Calculated properties

[B2GP-PLYP-D3(BJ)//ωB97X-D3(BJ)] gas-phase dissociative electron attachment e⁻ + GaMe(OH)2 → Ga(OH)2⁻ + CH3 (remark: not checked against measurements): thermochemical threshold energy at 0 K = 1.18 eV
[B2GP-PLYP-D3(BJ)//ωB97X-D3(BJ)] gas-phase dissociative ionization e⁻ + ZnHPh → ZnPh + H⁺ + 2 e⁻ (remark: not checked against measurements): thermochemical threshold energy at 0 K = 16.85 eV
[B2GP-PLYP-D3(BJ)//ωB97X-D3(BJ)] gas-phase dissociative ionization e⁻ + nPr → C2H4 + CH3⁺ + 2 e⁻, parent molecule: propyl radical (remark: not checked against measurements): thermochemical threshold energy at 0 K = 10.75 eV
[CCSD(T)//ωB97X-D3(BJ)] dissociative electron capture by gaseous CF3CH2CH3 to form the CF3CH2⁻ anion and neutral CH3, parent molecule: 1,1,1-trifluoropropane (remark: not checked against measurements): thermochemical threshold energy at 0 K = 2.55 eV